Computed values

We ran r²SCAN+SOC on BaAu2SnS4 in I222 and found that its mean electron mass is 0.40 m_e.
We ran DFT-PBEsol on Ru_Te[0] (3-fold site) in rhombohedral Ru3Te8 in No. 148 (Ru-rich limit, 33-atom supercell) and found that its defect formation energy is 2.89 eV.
When MgLaPdSi2 in I-4m2 is calculated with DFT-HSE06 (remark: doubtful: it includes the strain energy of another functional's geometry), the energy of formation is -0.86 eV/atom.
We ran OFR2 on V_Ir[0] in rhombohedral Ir3La8Te4Se in No. 166 (32-site supercell) and found that its density of states within about 0.4 eV of the Fermi level is 0.788 states/eV per atom.
When monoclinic PbCs2SbH(010) in No. 11 (film thickness 7.0 Å) is calculated with HISS, the electron affinity is 1.99 eV.
When tetragonal CrTa2 in No. 139 is calculated with PBEsol+DMFT, the largest lasting moment of a d shell in the paramagnet is 0.303 μB, the largest instantaneous moment of a d shell is 1.872 μB and the mass enhancement of the quasiparticles is 1.175.
When N_O in rhombohedral CrLa2CaO6 in No. 148 (sublattice concentration 1/18) is calculated with DFT-r2SCAN, the lattice constant a is 5.783 Å, the lattice constant c is 13.59 Å, the mean distance from the doped site to its nearest neighbour is 1.622 Å and the change in volume per atom is 1.252 %.
When Ni substituting for Pt in Pt2Pd in I4/mmm (1 in 18) is calculated with DFT-PBEsol, the density of states within about 0.4 eV of the Fermi level is 1.562 states/eV per atom, the spin polarisation near the Fermi level is -5.48 % and the largest spin moment on one atom is 0.785 μB.
When V_O[0] (site 4 of 4) in rhombohedral Zn2Cd3MgO6 in No. 146 (24-site supercell, all Δμ = 0 relative to the elemental phases) is calculated with MS1 (remark: doubtful: it includes the strain energy of another functional's geometry), the defect formation energy is 2.39 eV.
When monoclinic Pt5CoSc3La6 in No. 12 (dopants on mutually distant sites) is calculated with PET-MAD-S 1.6 (machine-learned potential), the interaction energy of the pair (negative for attraction) is 0.009 eV.
When Zn_Ge (site 1 of 3) in tetragonal Cu4La2Ge3As in No. 99 (sublattice concentration 1/9) is calculated with DFT-r2SCAN, the lattice constant a is 4.212 Å, the lattice constant c is 10.22 Å, the mean distance from the doped site to its 5 nearest neighbours is 2.474 Å and the change in volume per atom is 0.017 %.
When cubic Cs2SeCl6(110) in No. 225 (film thickness 7.3 Å) is calculated with MS0, the calculated band gap is 3.30 eV.
We ran DFT-r2SCAN on V_Au[0] in monoclinic GaAuY4O in No. 11 (28-site supercell, all Δμ = 0 relative to the elemental phases) and found that its defect formation energy is 3.17 eV.
When Sc substituting for Ba (10-fold site) in Ba3SiO5 in I4/mcm (1 in 12) is calculated with DFT-PBEsol, the net spin moment of the cell is 1 μB and the largest spin moment on one atom is 0.063 μB.
When V_Mo[0] (next to 4 Mo and 4 Ta) in tetragonal Mo3Ta in No. 123 (Ta-rich limit, 32-atom supercell) is calculated with DFT-PBEsol, the defect formation energy is 3.57 eV.
We ran DFT-PBEsol on cubic Pd6Y2B in No. 225 and found that its density of states within about 0.4 eV of the Fermi level is 0.415 states/eV per atom.
We ran HISS on the (11-20) surface of SrMg2As2 in P-3m1 (13.2 Å film) and found that its calculated smallest direct gap is 2.214 eV.
When tetragonal Pd2Sc3 in No. 127 is calculated with PET-MAD-S 1.6 (machine-learned potential), the lowest optical phonon at the zone centre (negative if imaginary) is 53.37 cm⁻¹.
When a neutral Fe-on-Ta antisite (8-fold site) in Ta3W2Fe in P4/mmm (24-atom cell, from the pure elements) is calculated with r²SCAN+rVV10, the defect formation energy is 1.52 eV.
When the (010) surface of Y3GaSe2 in Immm (14.4 Å film) is calculated with HSEsol, the calculated band gap is 0.00 eV.
We ran r²SCAN+D3(BJ) on V_As[0] (site 5 of 7) in rhombohedral Al4In4PAs7 in No. 160 (48-site supercell, all Δμ = 0 relative to the elemental phases) (remark: doubtful: it includes the strain energy of another functional's geometry) and found that its defect formation energy is 2.96 eV.
We ran DFT-HSE06 on tetragonal ScGeO(100) in No. 129 (film thickness 5.5 Å) (remark: doubtful: it includes the strain energy of another functional's geometry) and found that its surface energy is 1.11 J/m2.
When tetragonal PuSF in No. 129 is calculated with DFT-r2SCAN, the largest spin moment on one atom is 5.049 μB.
When a neutral Pd vacancy (11-fold site) in MnPd5Si in P4/mmm (28-atom cell, from the pure elements) is calculated with DFT-r2SCAN, the defect formation energy is 1.68 eV.
When Te_Se in tetragonal GeSe2 in No. 122 (sublattice concentration 1/32) is calculated with vdW-DF3-opt2, the calculated widest gap near the Fermi level is 1.514 eV and the calculated gap between filled and empty levels is 1.514 eV. In experiments on undoped GeSe2 (amorphous, glass), the optical gap is 2.24 eV (approximate).
When Cu_i[0] in trigonal MnLaSbO6 in No. 149 (27-site supercell) is calculated with HISS (remark: doubtful: the run may have ended in a false, metastable or unconverged electronic or spin state), the calculated widest gap near the Fermi level is 1.971 eV, the calculated gap between filled and empty levels is 1.971 eV, the net spin moment of the cell is 8 μB and the largest spin moment on one atom is 2.815 μB.
We ran DFT-HSE06 on a two-dimensional crystal of tetragonal CoMnTe2 in No. 115 (thickness of 3 layers) (remark: doubtful) and found that its work function is 5.13 eV.
When V_C[0] in cubic Ge7C in No. 215 (C-rich limit, 32-atom supercell) is calculated with DFT-r2SCAN, the defect formation energy is 0.15 eV.
We ran DFT-HSE06 on monoclinic LaKSiSe4 in No. 4 and found that its lattice constant a is 6.886 Å, its lattice constant b is 7.047 Å and its lattice constant c is 9.139 Å.
When trigonal ZnHgSeTe in No. 156 is calculated with SevenNet-0 (machine-learned potential), the energy of formation is -0.36 eV/atom.
When the (001) surface of ZnSb2 in P43212 (10.5 Å film) is calculated with DFT-PBEsol, the surface energy is 0.33 J/m2.
When monoclinic In5AlGa4P4Sb6 in No. 8 is calculated with DFT-r2SCAN, the energy of mixing from Ga2Al3P2Sb3 and Ga2In3P2Sb3 in the R3m structure is -2.150 meV/atom.